ferroelectric orthorhombic hafnium oxide, F-Ti pair (F_{O}–Ti_{Hf}), charge 0, spin 1/2, on the O site with 3 Hf at a mean 2.10 Å, about C1 symmetry, nucleus: Hf with 7 O at 2.04 to 2.24 Å, 3.9 Å from the atom with the most spin; HSE06 hybrid DFT (remark: hardly checked against measurements for such a metal; the electron may be partly the host's own; the isotropic part lacks core polarization); Hf-177 isotropic HFCC: 3.48 MHz; ¹⁷⁷Hf anisotropic hyperfine parameter b (A∥ = a + 2b): 0.28 MHz